Computed values

With SCAN, we obtain for rock-salt TaC (space group Fm-3m) an elastic constant C33 of 774 GPa, an elastic constant C44 of 188 GPa and an elastic constant C66 of 188 GPa. In experiments on it, the C44 is 190 GPa (B1, single crystal, neutron data).